(0001)-oriented wurtzite-type AlN between Ru(0001) electrodes at zero bias, 8 cation planes thick, hcp Ru strained to fit the film, abrupt single-domain model, with 2/3 N added for each outermost cation at its top interface, polarized toward the top interface, planes counted from the interface that the polarization points away from by r2SCAN+rVV10 (remark: not checked against measurements) → layer-resolved out-of-plane cation–anion polar shift (cation layer 1) 0.56 Å, layer-resolved out-of-plane cation–anion polar shift (cation layer 2) 0.58 Å, layer-resolved out-of-plane cation–anion polar shift (cation layer 3) 0.59 Å, layer-resolved out-of-plane cation–anion polar shift (cation layer 4) 0.58 Å, layer-resolved out-of-plane cation–anion polar shift (cation layer 5) 0.59 Å, layer-resolved out-of-plane cation–anion polar shift (cation layer 6) 0.59 Å
wurtzite-type Al₀.₆₇Sc₀.₃₃N(0001) capacitor with Ti-terminated TiN(111) electrodes at zero bias, 8 cation planes thick, ordered alloy with zigzag chains of the rarer cation, rock-salt TiN strained to fit the film, single domain, with 1/3 O added for each outermost cation at its top interface, polarized toward the top interface, planes counted from the interface that the polarization points away from by r2SCAN+rVV10 (remark: not checked against measurements; the electrode is strained by up to 5.6%) → layer-resolved out-of-plane cation–anion polar shift (cation layer 1) 0.63 Å, layer-resolved out-of-plane cation–anion polar shift (cation layer 2) 0.52 Å, layer-resolved out-of-plane cation–anion polar shift (cation layer 3) 0.53 Å, layer-resolved out-of-plane cation–anion polar shift (cation layer 4) 0.54 Å, layer-resolved out-of-plane cation–anion polar shift (cation layer 5) 0.53 Å, layer-resolved out-of-plane cation–anion polar shift (cation layer 6) 0.53 Å